Calculations on a surface F atom (bonded to Hf; accepting an H bond from O; 1.6 Å below the adsorbate-free surface's top heavy atom) beside intact adsorbed H2O on amorphous HfO2 with 6.7 F per nm² (coverage 0.84 per nm²) with HSE06 ΔSCF on r²SCAN+rVV10 geometries (remark: its lab check passed, but had no case like this; one small patch, and a learned potential made the glass; the surface is metastable, as it has a lower form; a bond of the surface opens) yield a F 1s core-level binding energy (CLBE, from the surface's pre-adsorption vacuum level, aligned to one measured peak) of 690.88 eV.
Calculations on a surface F atom (bonded to Al; accepting an H bond from O; 0.3 Å above the adsorbate-free surface's top heavy atom) beside intact adsorbed H2O2 on amorphous Al2O3 with 7.2 F per nm² (coverage 0.90 per nm²) with HSE06 ΔSCF on r²SCAN+rVV10 geometries (remark: its lab check passed, but had no case like this; one small patch, and a learned potential made the glass; the surface is metastable, as it has a lower form; a bond of the surface opens) yield a F 1s core-level binding energy (CLBE, from the surface's pre-adsorption vacuum level, aligned to one measured peak) of 691.76 eV.
Calculations on an F atom (bonded to Cl, and to Mg of the surface; one of 2 alike) of intact adsorbed ClF3 on pristine MgO (100) facet (surface coverage 0.71 nm⁻²) with r²SCAN ΔSCF on r²SCAN+rVV10 geometries (remark: its lab check passed, but had no case like this; at best metastable, as a reacted form is lower; less sure, as electrons probably drifted into a level that the hole pulls down) yield a F 1s core-level binding energy (CLBE, from the surface's pre-adsorption vacuum level, aligned to one measured peak) of 689.03 eV.
With HSE06 ΔSCF on r²SCAN+rVV10 geometries, we obtain for an F atom (in C2HF3O2; bonded to C; one of 3 alike) of reacted CF3COOH (turned into C3H4F3O2 (with CH3 from the slab, on Si)) on a-SiO₂ capped with 2.1 trimethylsiloxy and 2.1 OH groups per nm² (surface coverage 0.69 nm⁻²) (remark: its lab check passed, but had no case like this; one small patch, and a learned potential made the glass; the surface is metastable, as it has a lower form; other products may be lower) a F 1s core-level binding energy (CLBE, from the surface's pre-adsorption vacuum level, aligned to one measured peak) of 692.97 eV.
With PBEsol ΔSCF on r²SCAN+rVV10 geometries, we obtain for an F atom (in F4S; bonded to S, and to La of the surface; F-S 1.58 Å, F-surface La 3.00 Å) of reacted SF6 (split into F4S (on La) and 2 × F (on La)) on bare h-La₂O₃(0001) (surface coverage 0.83 nm⁻²) (remark: its lab check passed, but had no case like this; other products may be lower; a little less sure, as it converged slowly) a F 1s core-level binding energy (CLBE, from the surface's pre-adsorption vacuum level, aligned to one measured peak) of 692.92 eV.
With PBEsol ΔSCF on r²SCAN+rVV10 geometries, we obtain for an F atom (bonded to Si of the surface; one of 3 alike) of reacted ClF3 (split into Cl (on N) and 3 × F (on Si)) on bare β-Si₃N₄ (0001) surface (surface coverage 0.67 nm⁻²) (remark: its lab check passed, but had no case like this; the surface is metastable, as it has a lower form; other products may be lower) a F 1s core-level binding energy (CLBE, from the surface's pre-adsorption vacuum level, aligned to one measured peak) of 691.16 eV.